DFT results

DFT-r2SCAN gives rhombohedral BaZrP$_2$ (#166) a density of 4.82 g/cc, a formation energy with respect to competing phases of 39 meV/atom, a cohesive energy E$_c$ of 4.98 eV atom⁻¹ and a total density of states (TDOS) at E$_F$ of 0.12 per eV per atom. optB86b-vdW predicts that Ga6GeIO13F3 (Cm) has a density of 5.84 g/cc and a formation energy with respect to competing phases of 66 meV/atom. DFT-r2SCAN predicts that Ni3IrGe4 (P21/m) has a density of 9.83 g/cc, a formation energy with respect to competing phases of 5 meV/atom, a cohesive energy E$_c$ of 4.87 eV atom⁻¹ and a total density of states (TDOS) at E$_F$ of 0.33 per eV per atom. r²SCAN+rVV10 gives trigonal (H$_3$O)CdCl$_2$F (#164) a density of 3.30 g/cc, a formation energy with respect to competing phases of 13 meV/atom and a cohesive energy E$_c$ of 3.21 eV atom⁻¹. DFT-r2SCAN predicts that Sc2Hf5Ta3C10 (R-3m) has a density of 11.36 g/cc, a cohesive energy E$_c$ of 7.95 eV atom⁻¹ and a total density of states (TDOS) at E$_F$ of 0.137 per eV per atom. r²SCAN+U gives triclinic GdYBi$_{22}$Cu$_8$O$_{48}$ (#1) a density of 8.62 g/cc and a formation energy with respect to competing phases of 82 meV/atom. r²SCAN+rVV10 predicts that Sb3(AsN2)(N3)8 (P-1) has a density of 2.97 g/cc, a formation energy with respect to competing phases of 616 meV/atom and a cohesive energy E$_c$ of 3.95 eV atom⁻¹. DFT-r2SCAN gives monoclinic BaAl$_2$HfO$_6$ (#15) a density of 5.78 g/cc, a formation energy with respect to competing phases of 37 meV/atom and a cohesive energy E$_c$ of 6.72 eV atom⁻¹. DFT-r2SCAN predicts that monoclinic LaGdSiO$_5$ (#14) has a density of 6.09 g/cc, a formation energy with respect to competing phases of -8 meV/atom and a cohesive energy E$_c$ of 6.95 eV atom⁻¹. DFT-r2SCAN predicts that orthorhombic Ti$_3$NbB$_4$ (#38) has a density of 5.38 g/cc, a formation energy with respect to competing phases of 1 meV/atom, a cohesive energy E$_c$ of 6.52 eV atom⁻¹ and a total density of states (TDOS) at E$_F$ of 0.45 per eV per atom. DFT-r2SCAN gives monoclinic ScTiCo$_2$Si$_2$ (#11) a density of 5.37 g/cc, a formation energy with respect to competing phases of 9 meV/atom, a cohesive energy E$_c$ of 5.35 eV atom⁻¹ and a total density of states (TDOS) at E$_F$ of 0.39 per eV per atom. DFT-PBEsol gives cubic Ir$_2$HfIn (#225) a density of 16.77 g/cc, a formation energy with respect to competing phases of 94 meV/atom and a total density of states (TDOS) at E$_F$ of 1.18 per eV per atom. DFT-r2SCAN predicts that cubic BiRuS (#198) has a density of 9.79 g/cc, a formation energy with respect to competing phases of 186 meV/atom, a cohesive energy E$_c$ of 4.02 eV atom⁻¹ and a total density of states (TDOS) at E$_F$ of 0.61 per eV per atom. r²SCAN+rVV10 gives antiperovskite Mg$_3$SbN a density of 4.27 g/cc, a formation energy with respect to competing phases of -55 meV/atom and a cohesive energy E$_c$ of 3.39 eV atom⁻¹. r²SCAN+rVV10 predicts that monoclinic TlGaS$_2$ (#15) has a density of 5.71 g/cc, a formation energy with respect to competing phases of -50 meV/atom and a cohesive energy E$_c$ of 3.65 eV atom⁻¹. When it is measured, the density is 5.72 g/cm³ (single crystal, 293 K). DFT-r2SCAN predicts that monoclinic BaB$_2$C$_5$H$_2$ (#12) has a density of 2.64 g/cc, a formation energy with respect to competing phases of 101 meV/atom, a cohesive energy E$_c$ of 5.91 eV atom⁻¹ and a total density of states (TDOS) at E$_F$ of 0.00 per eV per atom. DFT-r2SCAN predicts that tetragonal Ta$_3$Co$_2$Ga$_2$ (#139) has a density of 12.54 g/cc, a formation energy with respect to competing phases of 272 meV/atom, a cohesive energy E$_c$ of 5.65 eV atom⁻¹ and a total density of states (TDOS) at E$_F$ of 0.51 per eV per atom. r²SCAN+rVV10 predicts that monoclinic AgInHfS$_4$ (#10) has a density of 5.73 g/cc, a formation energy with respect to competing phases of 51 meV/atom and a cohesive energy E$_c$ of 4.58 eV atom⁻¹. r²SCAN+rVV10 gives cubic Bi$_2$Be$_3$S$_6$ (#217) a density of 4.44 g/cc, a formation energy with respect to competing phases of 78 meV/atom and a cohesive energy E$_c$ of 3.99 eV atom⁻¹. DFT-r2SCAN predicts that hexagonal Hf$_6$Tl$_3$C$_4$ (#187) has a density of 13.08 g/cc, a formation energy with respect to competing phases of 33 meV/atom, a cohesive energy E$_c$ of 6.53 eV atom⁻¹ and a total density of states (TDOS) at E$_F$ of 0.23 per eV per atom. DFT-r2SCAN gives tetragonal Ti$_3$WGe$_4$Sb$_4$ (#99) a density of 8.25 g/cc, a formation energy with respect to competing phases of 41 meV/atom, a cohesive energy E$_c$ of 4.28 eV atom⁻¹ and a total density of states (TDOS) at E$_F$ of 0.35 per eV per atom. DFT-r2SCAN predicts that Fe2Pd7 (Fmmm) has a density of 10.90 g/cc, a formation energy with respect to competing phases of -7 meV/atom, a cohesive energy E$_c$ of 4.38 eV atom⁻¹ and a total density of states (TDOS) at E$_F$ of 0.51 per eV per atom. DFT-r2SCAN predicts that orthorhombic PbSi$_2$O$_5$ (#62) has a density of 4.52 g/cc, a formation energy with respect to competing phases of 58 meV/atom and a cohesive energy E$_c$ of 5.85 eV atom⁻¹. HSEsol predicts that triclinic PbCu$_{16}$Be$_7$Ge$_7$SiTe$_{32}$ (#1) has a density of 6.06 g/cc. r²SCAN+rVV10 predicts that monoclinic AgMgGaSe$_3$ (#8) has a density of 4.84 g/cc, a formation energy with respect to competing phases of 37 meV/atom and a cohesive energy E$_c$ of 3.48 eV atom⁻¹. vdW-DF3-opt2 predicts that tetragonal TiTa$_3$S$_2$ (#129) has a density of 10.87 g/cc, a formation energy with respect to competing phases of 64 meV/atom and a total density of states (TDOS) at E$_F$ of 0.48 per eV per atom. r²SCAN+rVV10 predicts that tetragonal Hf$_2$Pt$_2$SnGe (#122) has a density of 12.92 g/cc, a formation energy with respect to competing phases of 17 meV/atom and a cohesive energy E$_c$ of 6.58 eV atom⁻¹. r²SCAN+rVV10 gives trigonal Sb$_3$AsTe$_2$ (#164) a density of 6.40 g/cc, a formation energy with respect to competing phases of 28 meV/atom, a cohesive energy E$_c$ of 2.79 eV atom⁻¹ and a total density of states (TDOS) at E$_F$ of 0.04 per eV per atom. DFT-r2SCAN predicts that TiNb2Co2NiSi3 (P21/c) has a density of 6.96 g/cc, a formation energy with respect to competing phases of 2 meV/atom, a cohesive energy E$_c$ of 5.82 eV atom⁻¹ and a total density of states (TDOS) at E$_F$ of 0.24 per eV per atom. HSEsol gives trigonal Cd$_9$Zn$_2$InPTe$_{11}$ (#156) a density of 5.80 g/cc and a formation energy with respect to competing phases of 32 meV/atom. DFT-r2SCAN predicts that orthorhombic Ba$_4$Ti$_7$TaAs$_8$O$_4$ (#47) has a density of 5.89 g/cc, a formation energy with respect to competing phases of 27 meV/atom, a cohesive energy E$_c$ of 5.22 eV atom⁻¹ and a total density of states (TDOS) at E$_F$ of 0.26 per eV per atom. r²SCAN+rVV10 gives tetragonal Ca$_3$EuSe$_2$S$_2$ (#139) a density of 4.11 g/cc, a formation energy with respect to competing phases of 28 meV/atom, a cohesive energy E$_c$ of 4.96 eV atom⁻¹ and a total density of states (TDOS) at E$_F$ of 0.14 per eV per atom.